optPBE-vdW predicts that ordered Cd₀.₅Zn₀.₅Se₀.₇₅Te₀.₂₅ (Cm, no. 8) has a harmonic average of the effective mass of holes over crystal directions of 0.170 mₑ.